- Sn2GeSi (P-4m2), -1.5% biaxial strain in (001), no Poisson relaxation: PET-OMat-S (machine-learned potential) minimum optical phonon frequency ω_min at the Γ point (imaginary modes negative) 52.83 1/cm
- CrCdTe2 (R3m): PET-OMat-S (machine-learned potential) minimum optical phonon frequency ω_min at the Γ point (imaginary modes negative) 31.38 1/cm